We ran TM on the (110) surface of Cs3H2F [I4/mmm] (12.2 Å film) and found that its CBM depth below vacuum is 0.77 eV.
We ran r²SCAN+rVV10 on Na2Li2PtO4 [Cm, No. 8] and found that its E_f is -1.38 eV atom⁻¹.
When PdPt3Se8 [R-3, No. 148] is calculated with MACE-MPA-0 (machine-learned potential), the polycrystalline shear modulus in the Voigt-Reuss-Hill approximation is 29.13 GPa, the Young's modulus (Voigt–Reuss–Hill average) is 78.75 GPa, the highest Γ-point phonon frequency of the simulation cell is 180.4 cm⁻¹, the alloy formation enthalpy from the Pbca parent compounds PdSe2 and PtSe2 is -2.004 meV per atom, the Hill-averaged Poisson ratio is 0.351 and the longitudinal acoustic velocity (polycrystalline average) is 3.729 km s⁻¹.
We ran HSEsol on InAl5P2Sb4 [Cm, No. 8] and found that its calculated largest energy gap near the Fermi level is 1.070 eV and its calculated gap between the highest occupied and lowest unoccupied levels is 1.070 eV.
When the Ag2In3 (1 0 0) surface [C2/m, No. 12] (13.5-Å-thick slab) is calculated with r²SCAN+rVV10, the electronic density of states near the Fermi level (within about 0.2 eV) is 0.358 states/eV per atom.
We ran LDA on V_Mg[0] (4-fold site) in Mg5Zn4Al4 [P-1, No. 2] (relative to the pure elements, supercell of 26 atoms) (remark: doubtful: it includes the strain energy of another functional's geometry) and found that its formation enthalpy is 1.24 eV.
When Cl_F (3-fold site) in β-Na2ThF6 (1/18 substitution) is calculated with r²SCAN+D3(BJ)-ATM, the ΔE_sub is 2.23 eV.
When Fe3Co8Pd2 [C2/m] is calculated with SevenNet-0 (machine-learned potential), the atomic volume is 11.7 Å^3/atom.